DFT results

With DFT (PBEsol), we obtain for CaIrO$_{3}$ (calcium iridate) (space group R$\bar{3}$) (remark: doubtful) a formation energy from the elements of -1.7 eV atom⁻¹. With DFT (r2SCAN), we obtain for ordered Zr$_{0.25}$Ti$_{0.75}$V$_{2}$N (space group I4mm) a formation energy from the elements of -1.0 eV atom⁻¹. Calculations on LaBiAl2O6 (space group Imm2) with DFT (PBEsol) yield a formation energy from the elements of -2.8 eV atom⁻¹. With DFT (r2SCAN), we obtain for RuWO5 (space group Pmma) a formation energy from the elements of -1.7 eV atom⁻¹. Calculations on CuCN2 (space group Cmcm) with rMS-RPBEl (remark: doubtful: it includes the strain energy of another functional's geometry) yield a formation energy from the elements of 0.5 eV atom⁻¹. Calculations on ordered MoS$_{0.5}$SeTe$_{0.5}$ (space group Cm) with DFT (LDA) (remark: doubtful: it includes the strain energy of another functional's geometry) yield a formation energy from the elements of -0.7 eV atom⁻¹. Calculations on Pd$_{3}$TeSe$_{3}$ (space group Cm) with SG4 (remark: doubtful: it includes the strain energy of another functional's geometry) yield a formation energy from the elements of -0.3 eV atom⁻¹. With PET-MAD-S 1.6 (machine-learned potential), we obtain for Al$_{2}$B$_{3}$As$_{3}$Sb$_{2}$ (space group Imm2) a formation energy from the elements of 0.1 eV atom⁻¹.